Simulation summary

With r2SCAN meta-GGA, we obtain for a (001)-oriented surface of FePb2 intermetallic in I4/mcm, tetragonal a surface energy of 0.51 J/m².

With r2SCAN meta-GGA, we obtain for the (111) surface of NaLuCl4 in Pbcn a surface energy of 0.22 J/m².

Calculations on a (110)-oriented surface of LiPb3 intermetallic in I4/mmm, tetragonal with r2SCAN meta-GGA yield a surface energy of 0.35 J/m².

With r2SCAN+rVV10, we obtain for a (100)-oriented surface of Sr3Rh2Sb2 (strontium rhodium antimonide) in Pbcm, orthorhombic a surface energy of 0.89 J/m².